{"formula": "Zn3In5", "sg": "Cmmm, no. 65", "xc": "r²SCAN", "g(E_F) [per eV per atom]": 0.37}
{"formula": "CsKSn2Sb2", "sg": "P3m1, no. 156", "xc": "r²SCAN+rVV10", "calculated E_g^dir (with SOC) [eV]": 0.43}
{"formula": "La2YSb3", "sg": "C2/m, no. 12", "xc": "r²SCAN+rVV10", "calculated band gap including spin-orbit coupling [eV]": 0.00}
{"formula": "La3NiFeS7", "sg": "P6_3, no. 173", "xc": "r²SCAN", "NN Fe–S separation [Å]": 2.23, "NN Ni–S separation [Å]": 2.46, "NN La–S separation [Å]": 2.89}
{"formula": "Bi2ScIrO8", "sg": "Cmmm, no. 65", "xc": "r²SCAN", "ω_p [eV]": 2.27, "RMS Fermi velocity [×10⁵ m/s]": 3.17, "ρλ [×10⁻¹⁶ Ω m²]": 31.9, "minimum plasma energy ħω_p [eV]": 1.27, "largest intraband plasma frequency [eV]": 3.11, "product of resistivity and electron mean free path along the most favourable axis [×10⁻¹⁶ Ω m²]": 17.9}
{"formula": "Zr2Te3", "sg": "R-3c", "xc": "r²SCAN+rVV10", "remark": "metallic, and in good metals electrons carry most of the heat", "K/G": 1.90, "longitudinal acoustic velocity [km/s]": 4.01, "shear-wave speed c_s [km/s]": 2.23, "mean sound velocity v_m [km/s]": 2.49, "T_Debye [K]": 240, "glass limit of κ_lat [W/m·K]": 0.50}
{"formula": "Li7Ca2CuN4", "sg": "Imm2", "xc": "r²SCAN", "NN Cu–N separation [Å]": 1.83, "NN Li–N separation [Å]": 1.84, "NN Ca–N separation [Å]": 2.47}
{"formula": "Na2ZnSi", "sg": "Cmcm, no. 63", "xc": "r²SCAN", "interband ε_2 at 0.5 eV": 1.2, "interband ε_2 at 0.75 eV": 1.6, "interband ε_2 at 1 eV": 2.7, "interband ε_2 at 1.25 eV": 2.9, "interband ε_2 at 1.5 eV": 8.7, "interband ε_2 at 2 eV": 14}
{"formula": "Y3CuS2", "sg": "Immm, no. 71", "xc": "r²SCAN", "NN Y–S separation [Å]": 2.77, "NN Y–Cu separation [Å]": 2.80}
{"formula": "La3Ti4O12", "sg": "Amm2", "xc": "r²SCAN+U", "enthalpy of formation [eV per atom]": -3.56}
{"formula": "Cs3Sm2TbS6", "sg": "C2/m", "xc": "r²SCAN+rVV10", "CBM effective mass [mₑ]": 0.49}
{"formula": "Ni2InGa", "sg": "P4/mmm, no. 123", "xc": "r²SCAN", "ρλ along the worst axis [×10⁻¹⁶ Ω m²]": 10.8}
{"formula": "TaW", "sg": "Fd-3m, no. 227", "xc": "r²SCAN", "perceptual lightness L*": 79, "a*": 0.00, "CIE 1976 b* coordinate": 2, "CIELAB chroma C*": 2}
{"formula": "Au2PtIn", "sg": "P4/mmm", "xc": "r²SCAN", "g(E_F) [per eV per atom]": 0.49}
{"formula": "NaLiTeF6", "sg": "P4_2nm, no. 102", "xc": "r²SCAN + spin-orbit coupling", "hole-band spin splitting [meV]": 1, "SOC-induced conduction-band spin splitting [meV]": 12, "conduction-band spin-splitting coefficient α [eV Å]": 0.06}
{"formula": "SrHg2O2Cl2", "sg": "P2_1/c, no. 14", "xc": "r²SCAN", "NN Hg–O separation [Å]": 2.05, "NN Sr–O separation [Å]": 2.54, "NN Sr–Cl separation [Å]": 2.94, "NN Hg–Cl separation [Å]": 2.99}